Formula & Symmetry & experimental value & Functional & Result \\
\hline
CaLa2SnN & P4/mmm & - & r2SCAN+rVV10 & mean Ca Bader volume 14.7 Å^3; mean La Bader volume 24.2 Å^3; mean Sn Bader volume 47.4 Å^3; mean N Bader volume 16.4 Å^3 \\
Rh4Zn3Ge & R-3m & - & r2SCAN meta-GGA & 450 nm reflectance 51 %; 550 nm reflectance 51 %; 633 nm reflectance 49 %; 650 nm reflectance 49 % \\
CaLuCuSe2S & Cmcm & - & r2SCAN meta-GGA & distance to the convex hull 1 meV per atom; E_coh per atom 4.81 eV/atom; crystal density 6.06 g/cm³ \\
CaMo13P9 & P-6m2 & - & r2SCAN meta-GGA & dNN(Mo–P) 2.35 Å; dNN(Ca–P) 2.89 Å \\
AlB2-type TbB2 & - & - & r2SCAN meta-GGA & absorptive part of the interband relative permittivity at 0.5 eV 0.02; absorptive part of the interband relative permittivity at 0.75 eV 0.20; absorptive part of the interband relative permittivity at 1 eV 0.84; absorptive part of the interband relative permittivity at 1.25 eV 3.4; absorptive part of the interband relative permittivity at 1.5 eV 6.5; absorptive part of the interband relative permittivity at 2 eV 7.1 \\
PuAu2Si2 & I4/mmm & - & r2SCAN meta-GGA & 3p-projected electron count per Si site in the occupied bands 3.0; Si 3p-band center vs. EF (occupied states) -4.06 eV \\
Pd6ZnIn & P4/mmm & - & r2SCAN meta-GGA & abs(CQ) for In 20.9 MHz; highest NQR transition frequency for In 3.48 MHz \\
Ca2CoSi2 & C2/m & - & r2SCAN meta-GGA & logarithmic volume derivative of the magnetic moment 3.44; incompressibility K 57.1 GPa \\
Y5S4 & R-3m & - & r2SCAN meta-GGA & logarithmic volume derivative of the magnetic moment 0.92; incompressibility K 84.2 GPa \\
Ca2MgRh5Si2 & P4/mbm & - & r2SCAN meta-GGA & mean Ca Bader volume 12.1 Å^3; mean Mg Bader volume 6.0 Å^3; mean Rh Bader volume 22.5 Å^3; mean Si Bader volume 10.2 Å^3 \\
β-Hf & - & Hf (P63/mmc): cohesive energy 619.4 kJ/mol & r2SCAN meta-GGA & Fermi-level DOS including spin-orbit effects 1.81 per eV per atom; cohesive energy with SOC 5.81 eV/atom \\
Cu3SeS & Ama2 & - & r2SCAN meta-GGA & width of the hyperbolic frequency range 0.01 eV; average interband dielectric loss factor ε″ over the 800–2500 nm band 8.1 \\
Cs2MnInCl6 & R-3m & - & r2SCAN+U+rVV10 & density-of-states mass of conduction electrons 0.42 mₑ; effective DOS Nc (T = 300 K) 6.8e+18 cm^-3; energy separation to the next conduction band of the same spin 0.12 eV; hole effective mass mh* 1.1 mₑ; effective hole mass for density of states calculations 1.8 mₑ; effective valence band density of states (300 K) 6e+19 cm^-3 \\
LaY2GaC & P4/mmm & - & r2SCAN meta-GGA & La-5d N(EF) per eV per La atom 0.21; La-4f N(EF) per eV per La atom 0.022; Y-4d N(EF) per eV per Y atom 0.27; Ga-4s N(EF) per eV per Ga atom 0.004; Ga-4p N(EF) per eV per Ga atom 0.38; C-2p N(EF) per eV per C atom 0.11 \\
YScRhCu & F-43m & - & r2SCAN meta-GGA & 3d-projected electron count per Cu site in the occupied bands 9.7; Cu 3d-band center vs. EF (occupied states) -3.30 eV \\
LaTaN3 & C2/m & - & r2SCAN meta-GGA & cohesive energy with SOC 6.49 eV/atom \\
Nb2CrRh9 & P4/mmm & - & r2SCAN meta-GGA & volume 14.2 Å³/atom \\
Y4Co3C5 & C2/m & - & r2SCAN meta-GGA & (ρλ)_max (worst transport axis) 52.0 ×10⁻¹⁶ Ω m²; spin polarisation of the current 66 % \\
Hf3Pd2Zn4 & C2/m & - & r2SCAN meta-GGA & volume 16.4 Å³/atom \\
Ba2IrNbO6 & Fm-3m & - & r2SCAN meta-GGA & me* 0.42 mₑ \\
kieserite-type CoSeO4·H2O & - & - & HSE06 hybrid DFT & computed minimum vertical gap between the valence and conduction bands 4.44 eV \\
UPdSi & Pnma & - & r2SCAN meta-GGA & Vzz(Pd) 2.99 ×10²¹ V/m²; Pd quadrupolar asymmetry parameter ηQ 0.43; abs(CQ) for Pd 47.7 MHz; highest NQR transition frequency for Pd 13.8 MHz; Vzz(Si) 1.17 ×10²¹ V/m²; Si quadrupolar asymmetry parameter ηQ 0.18 \\
K2PtCl6-type Rb2TiCl6 & - & density 2.92 g/cm³ (298 K) & r2SCAN+rVV10 & distance to the convex hull 0.0 meV per atom; E_coh per atom 3.80 eV/atom; crystal density 3.00 g/cm³ \\
CaBr2·2H2O & C2/m & - & r2SCAN + SOC & Eg (r2SCAN+SOC) 5.24 eV \\